First-principles data

According to r²SCAN, from the Fermi surface, Ti4CO5 in C2/m has a ⟨ħω_p⟩ of 2.46 eV.

At the r²SCAN+rVV10, from the Fermi surface level, YPdAg in Pnma shows a ⟨ħω_p⟩ of 3.84 eV.

According to r²SCAN+rVV10, from the Fermi surface, LiSn3Se4 in I4/mmm has a ⟨ħω_p⟩ of 3.46 eV.

According to r²SCAN, from the Fermi surface, Rh4SnSb in Cmcm has a ⟨ħω_p⟩ of 3.06 eV.

According to r²SCAN, from the Fermi surface, In3Se2 in #166 has a ⟨ħω_p⟩ of 2.82 eV.

According to r²SCAN+rVV10, from the Fermi surface, Sn4As3 in R3m has a ⟨ħω_p⟩ of 4.23 eV.

At the r²SCAN+rVV10, from the Fermi surface level, AlPdMg in #74 shows a ⟨ħω_p⟩ of 5.37 eV.

According to r²SCAN, from the Fermi surface, TiPt2Cu in I4/mmm has a ⟨ħω_p⟩ of 4.84 eV.

At the r²SCAN+rVV10, from the Fermi surface level, B2 MgLi shows a ⟨ħω_p⟩ of 7.28 eV.

According to r²SCAN, from the Fermi surface, Ti2AlC MAX phase in P63/mmc has a ⟨ħω_p⟩ of 3.95 eV.

At the r²SCAN+rVV10, from the Fermi surface level, Th5Ge4Te in #71 shows a ⟨ħω_p⟩ of 3.13 eV.

At the r²SCAN, from the Fermi surface level, B19 IrW in #51 shows a ⟨ħω_p⟩ of 6.58 eV.

According to r²SCAN+rVV10, from the Fermi surface, Au2Mg in #62 has a ⟨ħω_p⟩ of 7.04 eV.

At the r²SCAN, from the Fermi surface level, RuSb in #62 shows a ⟨ħω_p⟩ of 3.76 eV.

According to r²SCAN, from the Fermi surface, Al4Nb2Y in #139 has a ⟨ħω_p⟩ of 3.69 eV.

According to r²SCAN, from the Fermi surface, Ga3Mg3Li in #12 has a ⟨ħω_p⟩ of 4.88 eV.

According to r²SCAN+rVV10, from the Fermi surface, Sc5AsSe5 in #12 has a ⟨ħω_p⟩ of 3.45 eV.

According to r²SCAN, from the Fermi surface, Ta3ZrC4 in #139 has a ⟨ħω_p⟩ of 6.96 eV.

According to r²SCAN, from the Fermi surface, MoOs3 in P63/mmc has a ⟨ħω_p⟩ of 6.42 eV.

According to r²SCAN+rVV10, from the Fermi surface, Li3MgGe in Cmcm has a ⟨ħω_p⟩ of 3.69 eV.

According to r²SCAN+rVV10, from the Fermi surface, InHgBa in #44 has a ⟨ħω_p⟩ of 2.56 eV.

At the r²SCAN, from the Fermi surface level, Ni4GeSi3 in P21/m shows a ⟨ħω_p⟩ of 5.22 eV.

According to r²SCAN, from the Fermi surface, ZnHf4N3 in P63/mmc has a ⟨ħω_p⟩ of 3.30 eV.

At the r²SCAN, from the Fermi surface level, Ta3Te2 in #139 shows a ⟨ħω_p⟩ of 4.19 eV.